Calculations on RuAg2Zn5 in I4/mmm, tetragonal with r2SCAN yield a states at the Fermi level per eV per atom of its element (Ru 4d) of 1.00, a states at the Fermi level per eV per atom of its element (Ag 4d) of 0.042 and a states at the Fermi level per eV per atom of its element (Zn 3d) of 0.008. Calculations on TaRhAu2 in Pmma, orthorhombic with r2SCAN yield a states at the Fermi level per eV per atom of its element (Ta 5d) of 0.45, a states at the Fermi level per eV per atom of its element (Rh 4d) of 0.23 and a states at the Fermi level per eV per atom of its element (Au 5d) of 0.059.